Compound & Space group & Case & measured & Method & Remark & Result \\
\hline
PbGa4Si & #160 & As at the Pb position (As(Pb)), 1-in-4 replacement & - & AM05 & - & average DOS within approximately ±0.4 eV of the Fermi level 0.373 states/eV per atom \\
InGaAlN3 & Cm & (010) surface, 9.8 Å film & - & LDA & - & CBM depth below vacuum 4.2 eV \\
ordered PdGe0.5Si0.5(100) surface & #51 & t_film = 9.8 Å & - & PBE & - & average distance from each atom to its closest neighbor 2.491 Å; slab thickness d between the centres of the outermost atoms 7.730 Å; closest atom–atom distance 2.404 Å \\
SnPtS2Se2 & P3m1 & - & - & HSE06 & - & computed largest energy gap near the Fermi level 0.499 eV; computed gap between the highest occupied and lowest unoccupied levels 0.499 eV \\
vacancy-ordered double perovskite cesium chlorostannate & #225 & - & band gap = 3.9 eV (vacancy-ordered double perovskite) & HSE06@PBE & - & computed minimum direct band gap 4.028 eV \\
ordered In0.5Ga0.5S & #164 & nanosheet, N = 3 layers & - & PBE+D3(BJ) & - & energy of cleavage 0.3 J m-2 \\
Nb2Hf3C5 & #166 & Sc at the Hf position (Sc(Hf)) (site 1 of 2), with 16.7% scandium & - & r2SCAN & - & lattice parameter along the a axis 3.230 Å; doped-site bond distance d_avg, averaged over the 6 nearest neighbours 2.336 Å; relative change in volume per atom 0.051 % \\
InGa2P2As & Cm & - & - & HSE06@PBE & - & computed band gap 1.6 eV \\
ordered Sn0.25Ge0.25Si0.5O2 & #2 & - & - & PBEsol & - & m_h* (harmonic average over directions) 1.339 m_0; enthalpy of mixing ΔH_mix from the P21/c end members GeSiO4 and SnSiO4 18.46 meV/atom \\
MgZnO2 & R3m & (11-20) surface, 9.8 Å film & - & PBE & - & average distance from each atom to its closest neighbor 1.945 Å; slab thickness d between the centres of the outermost atoms 8.183 Å; closest atom–atom distance 1.865 Å \\
ordered Hf0.5Ti0.5GeSi(100) surface & #5 & t_film = 6.6 Å & - & PET-OMat-S (machine-learned potential) & - & specific surface energy 1.5 J m-2 \\
Al6ZnAgHf4 & #12 & - & - & PET-OMAD-S (machine-learned potential) & - & heat of formation -0.4 eV/atom \\
SnNbS2 & #194 & - & a = 3.324, c = 17.37 Å (hexagonal, Sn-intercalated NbS2) & PBE & - & lattice parameter along the a axis 3.346 Å; lattice parameter c 17.55 Å \\
Au2PtIr(11-20) surface & #187 & t_film = 5.5 Å & - & r2SCAN & - & electron work function 5.2 eV \\
In2NSb(11-20) surface & #160 & t_film = 7.8 Å & - & RPBE & doubtful & average DOS within approximately ±0.2 eV of the Fermi level 0.141 states/eV per atom \\
CoMn(11-20) surface & #187 & t_film = 7.3 Å & - & PBEsol & doubtful & electron work function 4.5 eV \\
Al2CS & R3m & P substituting for C, under -2% of biaxial strain in the (0001) plane (on the ordered crystal's own axes), 1 in 7 & - & PBE & - & computed largest energy gap near the Fermi level 0.730 eV; computed gap between the highest occupied and lowest unoccupied levels 0.000 eV \\
PbSiGe2 & P-4m2 & neutral Ge vacancy, 32-atom cell & - & PBE & - & average DOS within approximately ±0.4 eV of the Fermi level 0.292 states/eV per atom \\
Rh3Te4 & C2/m & - & - & PBEsol & - & heat of formation -0.4 eV/atom \\
SnCu2CaSe4 & #82 & Zn at the Cu position (Zn(Cu)) (site 1 of 2), 1-in-8 replacement & - & MACE-MPA-0 (machine-learned potential) & - & substitution energy E_sub -0.6 eV \\
AlGa2PAs2 & #156 & neutral interstitial Cu (Cu(i)), 24-atom supercell & - & PBE0 & - & computed gap between the highest occupied and lowest unoccupied levels 0.000 eV \\
Be5O4S & R3m & neutral O vacancy (site 3 of 4), 40-atom cell, from the pure elements & - & MACE-MPA-0 (machine-learned potential) & - & E_form 8.1 eV \\
Al2In3BP3Sb3 & #157 & - & - & PBE & - & computed band gap 0.4 eV \\
diantimony trisulfide (Sb2S3) & #62 & nanosheet, N = 2 layers & - & LDA & - & E_vac − E_VBM 5.4 eV \\